Computed values

amorphous In-Ga-Zn oxide (In:Ga:Zn = 3:1:2), O atom (bonded to 2 In, 1 Ga and 1 Zn at 2.02 to 2.24 Å), defect-free, quenched sample 2 / LAK on r²SCAN geometries (remark: such values missed their lab check; a learned potential made the glass) / ¹⁷O quadrupolar coupling constant C_Q: 1.85 MHz
reduced-density amorphous InGaZnO4 (ρ = 4.75 g cm⁻³), O atom (bonded to 2 In and 1 Zn at 1.99 to 2.08 Å), quenched, defect-free, sample ID 7 / LAK on r²SCAN geometries (remark: such values missed their lab check; a learned potential made the glass) / ¹⁷O quadrupolar coupling constant C_Q: 4.35 MHz